hybrid DFT (HSE06) predicts that the point defect C_O in wurtzite ZnO (charge -1, spin 1/2, about C1 symmetry, nucleus: Zn with 1 C at 1.96 Å and 3 O at 1.98 to 2.03 Å, 1.96 Å from the atom with the most spin) (remark: the isotropic part lacks core polarization) has an isotropic ⁶⁷Zn hyperfine coupling a of 73.1 MHz and an axial ⁶⁷Zn hyperfine coupling b (A∥ = a + 2b) of 7.57 MHz.